## m-HfO2, substitutional rhenium impurity at the hafnium site (ReHf), total spin moment of 0 μB in the -3 charge state and 1 μB in the -4 charge state, with a metastable structure in the -3 charge state
HISS results
remark: one charge is never the lowest (negative U); a lower electronic state was found; such barriers missed their lab check, and real ones can be far lower
classical capture barrier from the configuration-coordinate curves (electron capture at charge -3): 0.06 eV
Marcus capture barrier (electron capture at charge -3): 0.06 eV

## one Sn atom on free-standing monolayer 1T-ZrS2 with one S vacancy in the upper face, where it lands from below
r²SCAN+rVV10 results
remark: this method missed its lab check
height above the sheet's mid-plane: -3.16 Å